First-principles data

HSE06 on r2SCAN geometries predicts that α-Ga₂O₃:Nb (R-3c) with Nb_Ga on 3.12% of Ga sites, 1.3×10²¹ cm⁻³ (periodic array of neutral dopants, at the undoped r2SCAN lattice, no spin-orbit coupling) (remark: not checked against measurements) has an average position of the lowest minority-spin Nb d state in the conduction band above E_VBM of 7.06 eV, a bottom of the lowest minority-spin Nb d level in the conduction band, above the valence band edge of 6.90 eV, a top of the lowest niobium d level, minority spin, in the conduction band, above the valence band edge of 7.19 eV, a fractional occupation of the lowest minority-spin Nb d level in the CB of 0.0 % and a PDOS weight on Nb of the lowest minority-spin Nb-d conduction-band level of 64 %.